Calculated properties

Task: estimate the r²SCAN result for Zn substituting for Ga at the InAs/GaSb(001) heterointerface (sheet concentration of 1.33×10¹⁴ atoms/cm²).
Answer: energy change on moving the impurity from the main interface site to the Ga site in the bulk of GaSb 0.04 eV, ΔE vs. main interface site (Ga site, GaSb atomic layer 8) 0.04 eV, E(Ga site, 4th atomic layer of GaSb) − E(main interface site) 0.03 eV and energy at the Ga site in the second atomic layer of GaSb relative to the main interface site 0.00 eV